| compound | method | remark | 0 K thermochemical limit for the reaction [eV] |
|---|---|---|---|
| process AsF₂Br(g) + e⁻ → AsF₂(g) + Br⁺(g) + 2e⁻ | ωB97M-V//ωB97X-D3(BJ) | not checked against measurements | 14.48 |